DFT results

At the r²SCAN+rVV10 level, 1T-VSeS in P3m1 shows a formation energy of -0.95 eV per atom.
At the r2SCAN meta-GGA level, Y₄Mg₃Cd in P4/mmm, tetragonal shows a formation energy of -0.18 eV per atom.
At the r2SCAN meta-GGA level, YV₂Al₂₀ in Fd-3m, cubic shows a formation energy of -0.21 eV per atom.
According to r²SCAN+rVV10, Mn₃Cr₃Te₈ in R-3m, rhombohedral has a formation energy of -0.48 eV per atom.
At the r2SCAN meta-GGA level, CaYAgAl in F-43m, cubic shows a formation energy of -0.31 eV per atom.
According to r²SCAN+rVV10, Ga₄AlSb₅ in R3m, rhombohedral has a formation energy of -0.21 eV per atom.
At the r²SCAN+U level, Na₃InCr₂O₆ in C2/m, monoclinic shows a formation energy of -2.13 eV per atom.
At the r2SCAN meta-GGA level, FePd₄Pt₃ in Pmmn, orthorhombic shows a formation energy of -0.14 eV per atom.